Calculated properties

Crystal & Symmetry & Case & Theory & Remark & Surface energy per unit area [J/m²] & expt. \\
\hline
hexagonal S1 Ti1 & P-6m2, No. 187 & (11-20) surface plane, 6.4 Å film & LDA & doubtful: it includes the strain energy of another functional's geometry & 2.06 & - \\
hexagonal Cu2 I1 N2 Sc1 & P-6m2, No. 187 & (11-20) surface plane, 9.7 Å film & LDA & doubtful: it includes the strain energy of another functional's geometry & 0.70 & - \\
monoclinic ordered Hf₀.₅Ti₀.₅Si & P2₁/m, No. 11 & (010) surface plane, 7.4 Å film & GGA-PBEsol & - & 2.11 & - \\
cubic Pd1 Te2 & Pa-3, No. 205 & (111) surface plane, 11.4 Å film & GGA-PBEsol & - & 0.61 & - \\
Cu3AlIn2O6 & C2/m & (010) surface, 4.7 Å film & MACE-MPA-0 (machine-learned potential) & - & 1.04 & - \\
trigonal Te & P3121 & (0001) surface, 11.9 Å film & r²SCAN & - & 0.50 & - \\
anatase-type ZrO₂ & - & (001) surface plane, 10.7 Å film & GGA-PBE & doubtful: it includes the strain energy of another functional's geometry & 1.08 & ZrO2 (amorphous): mean surface energy = 0.7 J/m² (surface enthalpy, derived from calorimetric data) \\
cubic P1 Ru2 & Fm-3m, No. 225 & (111) surface plane, 12.7 Å film & LDA & doubtful: it includes the strain energy of another functional's geometry & 2.24 & - \\
Zr4C3N & R-3m & (11-20) surface, 6.6 Å film & LDA & doubtful: it includes the strain energy of another functional's geometry & 3.43 & - \\
BPS4 & I-4 & (100) surface, 10.6 Å film & LDA & doubtful: it includes the strain energy of another functional's geometry & 0.80 & - \\
SnGeO4 & P-421m & (001) surface, 12.2 Å film & RPBE+D3 & doubtful: it includes the strain energy of another functional's geometry & 2.13 & - \\
PbSn3O8 & Cmmm & (100) surface, 6.8 Å film & SevenNet-0 (machine-learned potential) & - & 0.75 & - \\
rhombohedral Gd1 Na1 S1 Se1 & R3m, No. 160 & (11-20) surface plane, 4.1 Å film & SevenNet-0 (machine-learned potential) & - & 0.60 & - \\
In2PAs & I-42d & (110) surface, 6.4 Å film & PET-OMat-S (machine-learned potential) & - & 0.54 & - \\
BaCu2As2 & I4/mmm & (101) surface, 7.9 Å film & GGA-PBE & doubtful: it includes the strain energy of another functional's geometry & 0.47 & - \\
orthorhombic Ge1 Si1 W1 & Cmcm, No. 63 & (100) surface plane, 6.9 Å film & LDA & doubtful: it includes the strain energy of another functional's geometry & 2.27 & - \\
L11 CoPt & R-3m, No. 166 & (11-20) surface plane, 6.7 Å film & MEAM (force field) & - & 2.30 & - \\
monoclinic Fe1 S4 Ti2 & C2/m, No. 12 & (001) surface plane, 5.1 Å film & GGA-PBE & doubtful: it includes the strain energy of another functional's geometry & 1.44 & - \\
NaTl-type LiZn & - & (111) surface plane, 14.2 Å film & r²SCAN & doubtful: it includes the strain energy of another functional's geometry & 0.73 & - \\
AuCuIn8 & C222 & (010) surface, 11.9 Å film & PET-MAD-S 1.6 (machine-learned potential) & - & 0.52 & - \\
MoSnSi & P3212 & (0001) surface, 4.7 Å film & vdW-DF-cx & doubtful: it includes the strain energy of another functional's geometry & 1.38 & - \\
tetragonal Ni1 Ru1 Si4 & P4/mmm, No. 123 & (101) surface plane, 12.7 Å film & r²SCAN & doubtful: the cells may differ in a second way, such as a distortion that only some of them made, so their differences needn't come from the stated change & 1.07 & - \\
tetragonal Al1 Fe1 Mo1 & I4mm, No. 107 & (100) surface plane, 7.1 Å film & GGA-PBE & doubtful: it includes the strain energy of another functional's geometry & 3.07 & - \\
orthorhombic ordered Ta₀.₅Nb₀.₅P & Imm2, No. 44 & (010) surface plane, 6.7 Å film & GGA-PBE & - & 2.61 & - \\
SnSi3C4 & P3m1 & (11-20) surface, 4.8 Å film & MACE-MPA-0 (machine-learned potential) & - & 1.89 & - \\
monoclinic Al1 As3 Ga1 In1 & Cm, No. 8 & (010) surface plane, 6.2 Å film & PET-OMat-S (machine-learned potential) & - & 0.58 & - \\
rock-salt NbC & - & (001) surface plane, 11.2 Å film & GGA-PBE & - & 1.42 & NbC (Fm-3m): mean surface energy = 2.35 J/m² \\
tetragonal La1 Rh1 Si3 & I4mm, No. 107 & (100) surface plane, 6.4 Å film & GGA-PBE & doubtful: it includes the strain energy of another functional's geometry & 1.13 & - \\
monoclinic Hg1 P4 & P2₁/c, No. 14 & (010) surface plane, 15.6 Å film & GGA-PBEsol & - & 0.65 & - \\
rock-salt SnAs & Fm-3m, No. 225 & (001) surface plane, 11.4 Å film & GGA-PBE & doubtful: it includes the strain energy of another functional's geometry & 0.30 & - \\
InBNP & P3m1 & (11-20) surface, 5.1 Å film & GGA-PBE & - & 0.67 & - \\
rhombohedral ordered GeTe₀.₅Se₀.₅ & R3m, No. 160 & (11-20) surface plane, 6.1 Å film & GGA-PBEsol & - & 0.44 & - \\